First-principles data

| formula | symmetry | method | result |
|---|---|---|---|
| LaTaO4 | C2/c | DFT-HSE06 | calculated least direct gap 5.87 eV; calculated band gap with spin-orbit coupling 5.69 eV |
| InRu₂Y₃ | #63 | rev-vdW-DF2 | calculated band gap 0.00 eV |
| Dy₂O₃ | #166 | DFT-r2SCAN | mean surface energy of the equilibrium shape 0.80 J/m²; share of the equilibrium shape on its main form of face 67 %; flatness of the equilibrium shape 3.94; formation energy of a 5 nm particle -3.712 eV per atom |
| Ni4AlSi3 | R3 | DFT-r2SCAN | density 6.38 g/cm³; energy above competing phases 40 meV/atom; states at Fermi level 0.24 per eV per atom |